DFT results

We ran r2SCAN on In4PAsSb2 [Pmm2] (+1% biaxial strain in the (001) plane) and found that its lowest optical phonon frequency at Γ (imaginary shown as negative) is 38.00 cm⁻¹.
When Mg5TeSe4 [Immm] is calculated with r2SCAN+D3(BJ), the cell volume per atom is 21.2 Å³ per atom.